First-principles data

[PBEsol+DMFT] VWMo₂Si₈ in No. 35: largest long-lived d-shell local moment in the paramagnetic state = 0.253 μB, largest unscreened (instantaneous) d-shell local moment = 1.803 μB, quasiparticle mass renormalization = 1.151
[r2SCAN] Cu₂Sn₃(0001) slab in No. 194, 6.3 Å thick: specific surface energy = 0.74 J m-2
[HSE06] ZrTeS₄, point defect Nb_Te in a sheet, substitution level 1/6 (remark: doubtful): calculated largest spacing between adjacent energy levels near the Fermi level = 1.130 eV, calculated occupied-unoccupied gap = 1.130 eV
[OFR2] Cu3AsS4 in P-43m, Te substituting for Cu, 1 in 12 (remark: doubtful: it includes the strain energy of another functional's geometry): energy of substitution = 2.53 eV
[PBEsol] NiGa₅ in No. 140, point defect Co_Ni, substitution level 1/4 (remark: doubtful): DOS within ~0.4 eV of EF = 0.309 states/eV per atom
[r2SCAN] PtSbAs in No. 198, neutral point defect Pt_As, 48 atoms per supercell, pure elements as reference: E_f = 1.76 eV
[HSE06] LiGdO2 in Pnma, (100) surface, 11.3 Å film: net magnetic moment μ = 1.75 μB per atom
[LDA] InAlGa₂SbAs₃ in No. 25 (remark: doubtful: it includes the strain energy of another functional's geometry): energy of mixing ΔE_mix (reference states: InAl₃SbAs₃ and InGa₃SbAs₃, both in space group Pmm2) = 9.483 meV per atom